DFT results

crystal; case; method; remark; result
one Ag dopant at a first-layer Pt lattice site of the Pt(111) slab; -; rev-vdW-DF2; -; "Ag height above the topmost atoms of the clean surface 0.30 Å; Ag displacement from the ideal lattice site 0.30 Å; Ag–Pt nearest-neighbour distance 2.84 Å; Bader effective charge of Ag 0.23 e; maximum displacement of the host atoms 0.06 Å"
substitutional Ag at a top-layer Al site of the Al-terminated RuAl(100) surface; -; rev-vdW-DF2; -; "Ag height above the topmost atoms of the clean surface 0.53 Å; Ag displacement from the ideal lattice site 0.53 Å; Ag–Ru nearest-neighbour distance 2.78 Å; Ag–Al nearest-neighbour distance 2.98 Å; Bader effective charge of Ag -0.23 e; maximum displacement of the host atoms 0.06 Å"
Ag in place of one Al atom 4.3 Å below the Al/Rh-terminated RhAl(110) surface; -; rev-vdW-DF2; -; "Ag height above the topmost atoms of the clean surface -4.30 Å; Ag displacement from the ideal lattice site 0.01 Å; Ag–Rh nearest-neighbour distance 2.66 Å; Ag–Al nearest-neighbour distance 2.95 Å; Bader effective charge of Ag -0.15 e; maximum displacement of the host atoms 0.13 Å"
Ag in place of one Si atom 4.5 Å below the Si-terminated IrSi(011) surface; axes b < a < c; rev-vdW-DF2; a whole plane shifted sideways, so it may depend on the slab's size; "Ag height above the topmost atoms of the clean surface -4.45 Å; Ag displacement from the ideal lattice site 0.44 Å; Ag–Ir nearest-neighbour distance 2.62 Å; Ag–Si nearest-neighbour distance 2.81 Å; Bader effective charge of Ag 0.04 e; maximum displacement of the host atoms 0.64 Å"
substitutional Ag at a site 3.6 Å below the Cu(100) surface; -; rev-vdW-DF2; -; "Ag height above the topmost atoms of the clean surface -3.51 Å; Ag displacement from the ideal lattice site 0.04 Å; Ag–Cu nearest-neighbour distance 2.59 Å; Bader effective charge of Ag -0.18 e; maximum displacement of the host atoms 0.11 Å"
Ag in place of one Si atom 3.0 Å below the Co/Si-terminated CoSi(100) surface; -; rev-vdW-DF2; -; "Ag height above the topmost atoms of the clean surface -2.90 Å; Ag displacement from the ideal lattice site 0.09 Å; Ag–Co nearest-neighbour distance 2.48 Å; Ag–Si nearest-neighbour distance 2.66 Å; Bader effective charge of Ag -0.23 e; maximum displacement of the host atoms 0.33 Å"
Ag_Co in CoSi2(111) (Si-terminated, site depth 0.7 Å); Ag moves off-site on relaxation; rev-vdW-DF2; -; "Ag height above the topmost atoms of the clean surface 1.20 Å; Ag displacement from the ideal lattice site 1.89 Å; Ag–Si nearest-neighbour distance 2.55 Å; Bader effective charge of Ag -0.15 e; maximum displacement of the host atoms 0.10 Å"
Ag in place of one Si atom 0.3 Å below the Ni/Si-terminated NiSi(111) surface; axes b < a < c; rev-vdW-DF2; -; "Ag height above the topmost atoms of the clean surface 0.11 Å; Ag displacement from the ideal lattice site 0.54 Å; Ag–Ni nearest-neighbour distance 2.56 Å; Ag–Si nearest-neighbour distance 2.59 Å; Bader effective charge of Ag -0.07 e; maximum displacement of the host atoms 0.20 Å"